Crystal, System, Method, Remark, Energy of mixing from ZnSnBr6 and ZnSnI6 as such sheets [meV/atom]
ZnSnI₂Br₄, ultrathin sheet, DFT-PBEsol, doubtful: the cell and its end members may not have kept one structure, 4.195